First-principles data

Bi3GaO6 (space group Cmc21) was studied in r2SCAN+rVV10, where its ΔH$_f$ equals -1.49 eV atom⁻¹.

YSbS3 (space group P21/c) was studied in r2SCAN+rVV10, where its ΔH$_f$ equals -1.29 eV atom⁻¹.

Within r2SCAN+rVV10, Mg$_8$Cd$_{16}$Zn$_7$CoSe$_{32}$ (space group I-4) is found to have a ΔH$_f$ of -0.91 eV atom⁻¹.

Within DFT-r2SCAN, V$_{72}$ZnGe$_{23}$N$_{24}$ (space group Fmm2) is found to have a ΔH$_f$ of -0.80 eV atom⁻¹.